Simulation summary

Task: estimate the r2SCAN result for Cu5Co3Mn2S8 in I-42m.
Answer: ρ_calc 4.64 g cm⁻³, energy relative to competing phases 102 meV/atom, cohesive energy Ec 3.99 eV/atom and DOS at the Fermi level 0.24 per eV per atom

Q: What does vdW-DF-cx give for Bi2HfO4Se in P4/mmm?
A: The ρ_calc is 10.08 g cm⁻³ and the energy relative to competing phases is 67 meV/atom.

Task: estimate the r2SCAN result for Cd3FeSe4 in P-4m2.
Answer: ρ_calc 5.40 g cm⁻³, energy relative to competing phases 45 meV/atom and cohesive energy Ec 2.88 eV/atom

Q: What does r2SCAN give for BaV2O6 in Fd-3m?
A: The ρ_calc is 4.79 g cm⁻³, the energy relative to competing phases is 202 meV/atom and the cohesive energy Ec is 5.80 eV/atom.